Computed values

1. amorphous InGaZnO4 of low density (5.24 g/cm³), In atom (bonded to 6 O; 3.66 Å from the defect) at interstitial H (charge -1; as H on metal; nearest metals In at 1.8 Å, In at 1.9 Å, Zn at 2.6 Å, Ga at 2.8 Å and In at 3.4 Å): r²SCAN (remark: such values missed their lab check, which had only other elements; a learned potential made the glass; usually not the lowest form at this charge; includes a lasting rearrangement of the glass; the sign means little, as η is near 1) ¹¹⁵In quadrupolar coupling constant C_Q -245 MHz, ηQ 0.98